Simulation summary

compound; symmetry; system; functional; remark; Q (V_Ti mechanism, equilibrium, Ti-rich, from the most stable site) [eV]; activation energy for Ti-vacancy-mediated diffusion at equilibrium under Si-rich conditions, referenced to the most stable site [eV]
TiSi2; Cmcm; dissolved Hf, rich limits set by the pure elements or spontaneous vacancies, ignoring other compounds; RPBE on r2SCAN geometries; the same calculation in r2SCAN missed its lab check; 7.50; 6.12
titanium monosilicide; #62; Ta solute, chemical-potential range limited by precipitation of the pure elements or by vacancies forming spontaneously, without other compounds as competing phases; RPBE on r2SCAN geometries; the same calculation in r2SCAN missed its lab check; 6.77; 5.29